1. CuAl2 (space group I4/mcm), K on Cu's site, rich limits set by the pure elements or spontaneous vacancies, ignoring other compounds: optB86b-vdW on r²SCAN geometries (remark: not checked against measurements) dissolution energy of K from bulk K (Cu-rich) 4.81 eV, dissolution energy of K from bulk K (Al-rich) 4.32 eV
2. the gas-phase ligand exchange SiH2F2 + SiH4 → SiH3F + SiH3F: transition-state theory with Eckart tunneling on ωB97M-V//ωB97X-D3(BJ) (remark: not checked against measurements) log₁₀ reaction probability per collision (100 °C, high-pressure limit) -26.8, log₁₀ reaction probability per collision (200 °C, high-pressure limit) -21.9, log₁₀ reaction probability per collision (300 °C, high-pressure limit) -18.7, log₁₀ reaction probability per collision (400 °C, high-pressure limit) -16.5